Simulation summary

compound, space group, method, ΔEf [eV/atom], measured
rhodium titanium telluride (RhTiTe), "F-43m, cubic", PBE, -0.54, -
calcite-type magnesium carbonate, -, r2SCAN+rVV10, -2.26, "formation enthalpy -1095.8 kJ/mol, or -2.2714 eV/atom (298 K)"
tungsten cobalt boride (W3CoB4), "Pmm2, orthorhombic", r2SCAN, -0.32, -
Ac2NiVO6, C2/m, r2SCAN+U, -2.99, -
lithium nickel fluoride (LiNiF3), "P1, triclinic", r2SCAN+rVV10, -2.63, -
SrPa2O6, P3112, r2SCAN, -3.84, -
DyI3, P-31m, rev-vdW-DF2, -1.41, DyI3 (R-3): formation enthalpy -1.567 eV/atom (298 K)
"silver(I,III) oxide", "Pm-3m, cubic", PBE, 0.17, Ag2O2 (P21/c): formation enthalpy -5.8 kcal/mol (298 K)